Calculated properties

r2SCAN meta-GGA predicts that Si at the Σ3 (111)[1-10] symmetric tilt grain boundary in fcc Ir (one solute atom per 0.77 nm²) (remark: this method missed its lab check) has a segregation energy at the most stable site, relative to a substitutional site in bulk Ir (negative = favorable segregation) of -0.13 eV.